Simulation summary

[r²SCAN] amorphous In-Zn-O with In:Zn = 2:1, O atom (bonded to 3 In and 1 Zn; 3.71 Å from the defect) at interstitial H (charge +1; as a hydroxyl; nearest metals Zn at 2.3 Å, Zn at 2.4 Å, In at 2.7 Å, Zn at 2.9 Å and In at 2.9 Å) (remark: such values missed their lab check; a learned potential made the glass): electric quadrupole coupling constant C_Q of the O-17 nucleus = 3.52 MHz, asymmetry ηQ of the quadrupole coupling tensor = 0.28
[r²SCAN] TaC (Fm-3m, No. 225), free-standing (100) slab, 1.12 nm thick,, 5 atomic layers, 300 K, current along [011], by projection on atomic spheres: relative contribution of atomic layer 1 from the top (tantalum and carbon) to the ballistic conductance = 19.4 %, relative contribution of atomic layer 2 from the top (tantalum and carbon) to the ballistic conductance = 21.2 %, relative contribution of atomic layer 3 from the top (tantalum and carbon) to the ballistic conductance = 18.8 %